O₂ on Os_ML/Tc(0001) (ε = -4.8%, θO = 3/4 ML) by BEEF-vdW (Quantum ESPRESSO) (remark: may be unconverged) => work function before O2 arrives 6.39 eV
O₂ on Re_ML/Os(0001) (ε = -4.25%, θO = 3/4 ML) by BEEF-vdW (Quantum ESPRESSO) (remark: may be unconverged) => work function before O2 arrives 6.60 eV